compound, case, theory, remark, ΔE_mix vs. isostructural 2D CrSiTe3 and 2D CrSiS3 [meV/atom]
ordered CrSiTe2.5S0.5, two-dimensional structure, WC, doubtful: it includes the strain energy of another functional's geometry, 14.00